Computed values

| Compound | Space group | Case | Theory | Result |
|---|---|---|---|---|
| TiGeO<sub>4</sub> | Cmmm | - | r2SCAN | mean atomic volume 9.9 Å3/atom |
| TaPt<sub>6</sub>Al | P4/mmm | - | EAM (force field) | G<sub>H</sub> 43.01 GPa; Young's modulus (Voigt–Reuss–Hill average) 121.2 GPa; C<sub>11</sub> 246.8 GPa; C<sub>12</sub> 207.5 GPa; C<sub>13</sub> 204.2 GPa; C<sub>33</sub> 262.8 GPa |
| Pb<sub>2</sub>CdI<sub>6</sub> | P-31m | biaxial ε<sub>∥</sub> = -2.25%, (0001) plane | DD-RSH-CAM | theoretical bandgap 3.60 eV |
| SrLa2Ga3 | P4/mmm | - | HSE06 | C<sub>33</sub> 77.28 GPa; C<sub>44</sub> 34.89 GPa; Poisson's ratio (Voigt–Reuss–Hill average) 0.234; longitudinal acoustic velocity (polycrystalline average) 3.849 km/s; polycrystalline transverse sound velocity 2.267 km/s; elastic-constant Debye temperature T<sub>D</sub> 247.0 K |